With r2SCAN, we obtain for GaHf₂ (space group I4/mcm, No. 140) a mean distance to the nearest neighbour of 2.774 Å, a lattice constant a of 6.662 Å, a lattice constant c of 5.265 Å and a mean distance from Ga to its 10 nearest neighbours of 2.803 Å. Measurements on GaHf2 (I4/mcm) find a = 6.686, c = 5.295 Å (Al2Cu type).

Calculations on Ga₄ScHf (space group Pmma, No. 51) (2/2 superlattice) with r2SCAN (remark: doubtful) yield a mean distance to the nearest neighbour of 2.602 Å, a lattice constant a of 4.233 Å, a lattice constant b of 3.330 Å and a lattice constant c of 14.65 Å.

Calculations on PtPdYb₂Sb₂ (space group P-4m2, No. 115) (1/1 superlattice) with r2SCAN (remark: doubtful) yield a mean distance to the nearest neighbour of 2.837 Å.

Calculations on BiLuO₄ (space group C2/c, No. 15) with HSE06 (remark: doubtful: the cell may not be fully relaxed) yield a mean distance to the nearest neighbour of 2.059 Å and a mean distance from Lu to its 8 nearest neighbours of 2.339 Å.

Calculations on Zn4Ga2MgAl (space group C2/m) (2 + 2 superlattice) with r2SCAN (remark: doubtful: the k-mesh, or the interpolation on it, may be too coarse) yield a mean distance to the nearest neighbour of 2.699 Å, a lattice constant a of 9.073 Å, a lattice constant b of 2.976 Å, a lattice constant c of 19.21 Å, a β of the conventional cell of 98.17 ° and a mean distance from Al to its 12 nearest neighbours of 2.807 Å.